[r2SCAN+D3(BJ)] trigonal MgSnSeO₆ (space group P312): E_f = -1.53 eV atom⁻¹
[HSE06 hybrid DFT] rhombohedral Na₃Sc₂AlSb₃H₃ (space group R3): lowest optical phonon frequency at Γ (imaginary shown as negative) = 43.61 cm⁻¹
[DFT-LDA] tetragonal Li₄OI₂ (space group I4/mmm) (remark: doubtful: it includes the strain energy of another functional's geometry): E_f = -1.75 eV atom⁻¹
[GGA-PBEsol] monoclinic YNbSe₄ (space group C2/c), (010)-plane biaxial strain: -1% (remark: without LO-TO splitting): highest Γ-point phonon frequency = 278 cm⁻¹
[GGA-PBEsol] rhombohedral CdB (space group R3̄m), keeping the MgB lattice: density of states within about 0.2 eV of the Fermi energy = 0.251 states/eV per atom, average Fermi velocity = 9.720 10⁵ m/s, Drude ħω_p (rms average over x, y and z) = 8.293 eV, unscreened plasma energy in the basal plane = 8.499 eV, Drude plasma energy ħω_p along the c axis = 7.864 eV, ρ0λ averaged over transport directions = 9.156 10⁻¹⁶ Ω m²
[r2SCAN meta-GGA] orthorhombic Li₄CuNI₂ (space group Immm) (remark: without LO-TO splitting): highest Γ-point phonon frequency = 611 cm⁻¹
[GGA-PBEsol] Al5As2Sb3 (space group Imm2): longitudinal sound velocity vl (polycrystalline) = 5.031 km s⁻¹, isotropic aggregate VS = 2.823 km s⁻¹, Debye temperature from elastic wave velocities = 313.8 K
[GGA-PBEsol] tetragonal Ba₂Al₄Si₃Sn (space group P4̄m2): ρ(300 K) = 22.0 uOhm cm
[GGA-PBEsol] orthorhombic Ti₃InB₄ (space group Pmmm), keeping the Sc₃InB₄ lattice: ρ(300 K) = 32.7 uOhm cm
[SevenNet-l3i5+D3(BJ) (machine-learned potential)] rhombohedral YCd₂NbO₆ (space group R3): lowest optical phonon frequency at Γ (imaginary shown as negative) = 76.74 cm⁻¹
[GW (G₀W₀@r2SCAN)] rhombohedral Pb₄CdSTe₄ (space group R3̄m), (0001)-plane biaxial strain: -1.6%: theoretical min. direct gap = 1.130 eV
[r2SCAN meta-GGA] tetragonal WPt₃ (space group I4/mmm): ρ(300 K) = 17.8 uOhm cm
[r2SCAN meta-GGA] Sr2RuZnO6 (space group C2/m): lowest optical phonon frequency at Γ (imaginary shown as negative) = 53.14 cm⁻¹
[r2SCAN meta-GGA] orthorhombic Ta₃NbRu₆ (space group Amm2): ρ_calc = 13.21 g cm⁻³, mean nearest-neighbour (NN) spacing = 2.620 Å, lattice constant a = 4.479 Å, lattice constant b = 4.480 Å, c-axis lattice parameter = 15.57 Å, average bond length from Ta to its 8 closest atoms = 2.683 Å
[revTPSS] InGaPAs (space group Pmm2): theoretical Eg = 0.48 eV
[SCAN] In2Al2PAs3 (space group P3m1) (remark: doubtful: it includes the strain energy of another functional's geometry): E_f = -0.44 eV atom⁻¹